First-principles data

Q: What does r2SCAN give for bismuth magnesium titanate in R3?
A: The ⟨V_Bader⟩(Bi) is 17.9 Å^3, the ⟨V_Bader⟩(Mg) is 4.6 Å^3, the ⟨V_Bader⟩(Ti) is 7.0 Å^3 and the ⟨V_Bader⟩(O) is 13.1 Å^3.

Task: estimate the r2SCAN result for Ca₂MgPt₇P₃ in I4̄m2.
Answer: ⟨V_Bader⟩(Ca) 12.2 Å^3, ⟨V_Bader⟩(Mg) 5.2 Å^3, ⟨V_Bader⟩(Pt) 20.7 Å^3 and ⟨V_Bader⟩(P) 14.7 Å^3

Q: What does r2SCAN give for Nb₂MnRh₃ in Cmmm?
A: The ⟨V_Bader⟩(Nb) is 13.2 Å^3, the ⟨V_Bader⟩(Mn) is 11.3 Å^3 and the ⟨V_Bader⟩(Rh) is 17.5 Å^3.

Q: What does r2SCAN give for YHfSi in P4/nmm?
A: The ⟨V_Bader⟩(Y) is 17.4 Å^3, the ⟨V_Bader⟩(Hf) is 18.6 Å^3 and the ⟨V_Bader⟩(Si) is 31.4 Å^3.

Task: estimate the r²SCAN+rVV10 result for SiTeI in C2/m.
Answer: ⟨V_Bader⟩(Si) 15.2 Å^3, ⟨V_Bader⟩(Te) 43.2 Å^3 and ⟨V_Bader⟩(I) 47.5 Å^3

Q: What does r2SCAN give for La₄Ni₃RuSi₄ in P4̄m2?
A: The ⟨V_Bader⟩(La) is 25.5 Å^3, the ⟨V_Bader⟩(Ni) is 13.7 Å^3, the ⟨V_Bader⟩(Ru) is 18.9 Å^3 and the ⟨V_Bader⟩(Si) is 21.0 Å^3.

Task: estimate the r2SCAN result for CoMnN2 in I-42d.
Answer: ⟨V_Bader⟩(Co) 9.7 Å^3, ⟨V_Bader⟩(Mn) 8.7 Å^3 and ⟨V_Bader⟩(N) 11.3 Å^3

Task: estimate the r2SCAN result for Zr5S4 in I4/m.
Answer: ⟨V_Bader⟩(Zr) 15.9 Å^3 and ⟨V_Bader⟩(S) 26.1 Å^3

Q: What does r2SCAN give for Ba₂Pd₃AgGe₄ in P4̄m2?
A: The ⟨V_Bader⟩(Ba) is 24.7 Å^3, the ⟨V_Bader⟩(Pd) is 21.8 Å^3, the ⟨V_Bader⟩(Ag) is 20.5 Å^3 and the ⟨V_Bader⟩(Ge) is 20.0 Å^3.

Q: What does r²SCAN+rVV10 give for BaAg₂GeTe₄ in I222?
A: The ⟨V_Bader⟩(Ag) is 23.9 Å^3, the ⟨V_Bader⟩(Ba) is 28.6 Å^3, the ⟨V_Bader⟩(Ge) is 19.2 Å^3 and the ⟨V_Bader⟩(Te) is 40.0 Å^3.

Q: What does r²SCAN+U give for SrPuO2(SeO3)2 in P-1?
A: The ⟨V_Bader⟩(Sr) is 16.8 Å^3, the ⟨V_Bader⟩(Pu) is 14.4 Å^3, the ⟨V_Bader⟩(Se) is 17.5 Å^3 and the ⟨V_Bader⟩(O) is 16.5 Å^3.

Q: What does r2SCAN give for Y₁₀Al₃Sb₃ in P6̄2m?
A: The ⟨V_Bader⟩(Y) is 20.2 Å^3, the ⟨V_Bader⟩(Al) is 38.4 Å^3 and the ⟨V_Bader⟩(Sb) is 40.7 Å^3.